First-principles data

formula, case, method, remark, result
bare rutile GeO2(110), "etch step Cl2(g) → Cl (on 1 Ge) + Cl (on 1 O) (Cl2 breaking its Cl-Cl bond), 1.07 nm² cell", r2SCAN+rVV10, sensitive to the slab's thickness, zero-point energy correction to the barrier relative to the adsorbed reactant 0.00 eV; zero-point vibrational energy (ZPVE) contribution to the transition state energy relative to isolated reactants 0.02 eV; ΔE_ZPE of adsorption into the pre-reaction state 0.02 eV; ZPE correction to ΔE_rxn (product relative to separated reactants) 0.04 eV
β-Si3N4(0001) surface with 6.0 NH2/nm² and 6.0 NH/nm², "reaction N-H* + N-Sn(NMe2)3* → (N)2Sn(NMe2)2* + HNMe2 (later ligand exchange; following N-H* + Sn(NMe2)4 → N-Sn(NMe2)3* + HNMe2; the grafted Sn is bonded to one NH of the surface), 1.50 nm² cell", r2SCAN+rVV10, -, zero-point correction to the activation barrier -0.11 eV
fluorinated wurtzite ZnO (10-10) surface with an F coverage of 11.9 nm⁻², "ligand transfer F* + PCl3 → Cl* + PFCl2, which hands Cl to a top Zn atom (originally bonded to 4 F and 1 O), 1.34 nm² cell", r2SCAN+rVV10, "the surface is metastable, as it has a lower form", ZPE correction to the activation energy from the adsorbed state 0.00 eV; ZPE correction to E_TS (referenced to separated reactants) 0.02 eV; ZPE correction to E_ads before reaction 0.03 eV
otherwise H-terminated Si(001)-(2×1), "reaction AsHC(CH3)3* → AsH2* + CH2C(CH3)2(g) (β-hydride elimination; the group's β H atom goes to the As atom that bore the alkyl) at the two atoms of one dimer (Si-AsHC(CH3)3 and Si-H), 2.36 nm² cell", r2SCAN+rVV10, a structure isn't fully relaxed; the saddle may be that of another motion, zero-point correction to the activation barrier -0.23 eV
"otherwise clean Si(001)-2×1, with one C atom in the nearest like top site that isn't bonded to the site", "reaction PH2* → PH* + H* (decomposition of an adsorbed fragment; the group's H moves to a surface Si atom that is two bonds from its site) at the two atoms of one dimer (Si-PH2 and Si-H), 2.36 nm² cell", r2SCAN+rVV10, a bare dimer is flat rather than buckled in some state, zero-point correction to the activation barrier -0.11 eV; ΔE_ZPE of the reaction -0.04 eV
"silanol-terminated SiO2(101) in the α-cristobalite structure, α_OH = 4.9 OH/nm² (single silanols only)", "reaction O-V(NEtMe)3* → O-V(NEtMe)(NMeCHMe)* + HNEtMe (hydrogen transfer between ligands; following O-H* + V(NEtMe)4 → O-V(NEtMe)3* + HNEtMe; the grafted V is bonded to one O of the surface), 1.63 nm² cell", r2SCAN+rVV10, -, zero-point correction to the activation barrier -0.14 eV; ΔZPE of reaction (to separated products) -0.04 eV
"GaN (10-10) surface, otherwise clean", "reaction In(CH3)2* + H* → InCH3* + CH4(g) (elimination from an adsorbed fragment; the group's CH3 leaves with the other site's H) at two bonded surface atoms (Ga-H and N-In(CH3)2), 1.32 nm² cell", r2SCAN+rVV10, the surface rearranged as it relaxed, zero-point correction to the activation barrier -0.07 eV; ΔZPE of reaction (to separated products) 0.04 eV
LaF3 (0001) surface, "ligand transfer F* + BCl3 → Cl* + BFCl2, which hands Cl to a top La atom (originally bonded to 9 F; already with 1 Cl in place of as many F), 1.33 nm² cell", r2SCAN+rVV10, other bonds change too, "ZPE correction to the activation energy from the adsorbed state 0.01 eV; ZPE correction to E_TS (referenced to separated reactants) 0.04 eV; ΔE_ZPE for the reaction, from isolated reactants to isolated products 0.03 eV"